The nitrogen self-interstitial adjacent to the nitrogen self-interstitial (N_i–N_i) in AlN (charge +1, spin 1/2, about C1 symmetry, nucleus: Al with 5 N at 1.78 to 2.28 Å, 2.28 Å from the atom with the most spin) was studied in HSE06 (remark: the isotropic part lacks core polarization), where its principal ²⁷Al hyperfine value (smallest in size) equals 17.8 MHz, its principal ²⁷Al hyperfine value (middle in size) equals 18.5 MHz and its principal ²⁷Al hyperfine value (largest in size) equals 24.0 MHz.
Within HSE06, a magnesium atom occupying an aluminum lattice site adjacent to a fluorine atom occupying an oxygen lattice site (Mg_Al–F_O) in theta-Al2O3 (charge -1, spin 1/2, on the O site with 3 Al at a mean 1.83 Å and the Al site with 6 O at a mean 1.93 Å, about C1 symmetry, nucleus: Al with 3 O at 1.77 to 1.80 Å and 1 F at 1.89 Å, with the most spin) (remark: this charge is never the stable one; the isotropic part lacks core polarization) is found to have a principal ²⁷Al hyperfine value (smallest in size) of 582 MHz, a principal ²⁷Al hyperfine value (middle in size) of 583 MHz and a principal ²⁷Al hyperfine value (largest in size) of 662 MHz.